Simulation summary

orthorhombic Cs₂LiSb in Cmcm by revTPSS → electron effective mass 0.20 m_e
Zn5SeTe4 in I-4m2 by DFT (PBEsol) → electron effective mass 0.08 m_e
monoclinic Mg₂MnCl₆ in C2/m, two-dimensional crystal, layer count 2 by r2SCAN meta-GGA → electron effective mass 1.57 m_e
ScAl3Se4Te2 in C2 by rVV10 → electron effective mass 0.35 m_e
Pb₈S₄TeSe₃, two-dimensional crystal by r2SCAN meta-GGA → electron effective mass 0.19 m_e
tetragonal ScZrTaO₆ in P4₂nm by WC → electron effective mass 1.35 m_e
monoclinic MgSb₂F₈ in C2/m by HSE06+D3 → electron effective mass 1.26 m_e
trigonal nickel perrhenate (NiRe₂O₈) in P-3m1 by HISS (remark: doubtful) → electron effective mass 2.05 m_e
rhombohedral RbTlI₂ in R-3m by HSE06 hybrid DFT → electron effective mass 0.43 m_e
rhombohedral InGeTe₃ in R-3 by HSEsol → electron effective mass 0.11 m_e
LiLuTe2 in R-3m by HSE06 hybrid DFT → electron effective mass 0.36 m_e
rhombohedral RbAgF₂ in R-3m by MVS → electron effective mass 1.07 m_e
Zn2OS in I-42d by DFT (PBEsol) → electron effective mass 0.15 m_e
Pb2CdI6 in P-31m by PBEsol+D3(BJ) (remark: doubtful) → electron effective mass 0.61 m_e
orthorhombic InAl₂NP₂ in Imm2 by SG4 → electron effective mass 0.15 m_e
triclinic Ag₄Zn₄AlGa₃Te₁₂ in P1 by DFT (PBEsol) (remark: doubtful: the gap is so narrow that the bands may be inverted) → electron effective mass 0.05 m_e